Simulation summary

| Formula | Symmetry | System | Method | Remark | Result | experiment |
|---|---|---|---|---|---|---|
| Pd5Fe3 | Pm | - | MACE-MPA-0 (machine-learned potential) | without LO-TO splitting | highest-frequency Γ mode without LO–TO splitting 245 cm-1 | - |
| Pt3Cs2S2Se2 | Fmm2 | under uniaxial strain of -1.5% in the [100] direction | LDA | - | harmonic average of the effective mass of holes over crystal directions 1.071 m_0 | - |
| HfSnO4 | Pmma | -4.5% biaxial strain in the (100) plane | PBEsol | - | harmonic average of the effective mass of holes over crystal directions 3.427 m_0; ΔE vs. the undeformed cell 59.73 meV per atom; average in-plane stress (σxx + σyy)/2 (tensile > 0) -10.98 GPa | - |
| Co2PtNiSi4 | Pm | +6.75% shear strain between [100] and [010] | GFN1-xTB (tight binding) | doubtful: it relaxed to a cell whose proportions differ from the given one's by over 8% | ΔE vs. the undeformed cell 10.06 meV per atom; τ 3.455 GPa | - |
| In8P7As | R3 | -1.2% uniaxial strain along [0001] | PBE0@PBE | doubtful: the step to a band edge, which was taken from another method's bands, may not hold here | calculated direct band gap 0.432 eV | - |
| TiTa6SiC4 | P-6m2 | - | MACE-MPA-0 (machine-learned potential) | - | bulk modulus 264 GPa | - |
| WNiF6 | R-3 | - | PBE | doubtful | crystal density 5.339 g cm⁻³; mean nearest-neighbor separation 1.961 Å; cell parameter a 5.201 Å; c 14.20 Å; ⟨d⟩ from the Ni site to its 6 NNs 2.113 Å | - |
| Zn3Cd3Se2Te4 | P3m1 | under uniaxial strain of +1% in the [1-100] direction | Stillinger-Weber (force field) | - | ΔE vs. the undeformed cell 0.546 meV per atom; uniaxial stress (+ tensile, − compressive) 0.610 GPa | - |
| YCl3 | P63/m | - | vdW-DF-C09 | doubtful | harmonic average of the effective mass of holes over crystal directions 1.224 m_0 | - |
| Sb | - | sheet | PBEsol | - | IP 4.8 eV | - |
| ordered PbS0.5Se0.5 | P4/mmm | under biaxial strain of -1.2% in the (110) plane | PBEsol+SOC | - | mean atomic volume 26 Å^3/atom | - |
| TiLa2BaO6 | R32 | pressurized to 2 GPa | PW91 | - | mean atomic volume 18 Å^3/atom | - |
| cubic diamond (C) | - | +1% equibiaxial strain in (111), other strain components zero | non-SCC DFTB (tight binding) | - | lowest Γ-point phonon frequency excluding acoustic modes (imaginary reported as negative) 1309 cm-1 | - |
| Mg5ZnO6 | Cm | - | r2SCAN | - | effective mass of electrons 0.35 m_0 | - |
| In2BP2As | Imm2 | - | LDA | - | mean atomic volume 20 Å^3/atom | - |
| CrTiMoN3 | P3m1 | on the lattice of CrTiZrN3 | PBE | - | magnetization M 0.4 μ_B/atom | - |
| Mn10Sr2BaO17 | R-3m | - | PBE+U | - | magnetization M 1.4 μ_B/atom | - |
| CdI2-type MgBr2 | P-3m1 | under biaxial strain of +0.5% in the (0001) plane | GW (G₀W₀@PBE) | - | calculated band-gap energy 6.4 eV | unstrained MgBr2 (P-3m1): band gap = 8.2 eV |
| Zr5SnN8 | F-43m | - | PET-OMat-S (machine-learned potential) | - | lowest Γ-point phonon frequency excluding acoustic modes (imaginary reported as negative) 75.05 cm-1 | - |
| Bi4Pt | P4/nbm | - | PBE | without LO-TO splitting | highest-frequency Γ mode without LO–TO splitting 101 cm-1 | - |
| Cu2NiO4 | Imma | -1.5% biaxial strain in the (001) plane | PW91 | - | D(E) averaged from about 0.4 eV below to about 0.4 eV above EF 0.673 states/eV per atom; ΔE vs. the undeformed cell 1.884 meV per atom; average in-plane stress (σxx + σyy)/2 (tensile > 0) -1.986 GPa | - |
| Ga3In3N4As2 | P3m1 | - | PBE | - | D(E) averaged from about 0.4 eV below to about 0.4 eV above EF 0.158 states/eV per atom | - |
| Sn2GeSi | Pmm2 | +1.5% biaxial strain in the (001) plane | GFN1-xTB (tight binding) | - | ΔE vs. the undeformed cell 2.818 meV per atom; average in-plane stress (σxx + σyy)/2 (tensile > 0) 1.079 GPa | - |
| NbTa5 | P2/m | under uniaxial strain of -1.2% in the [001] direction | PBEsol | - | mean atomic volume 18 Å^3/atom | - |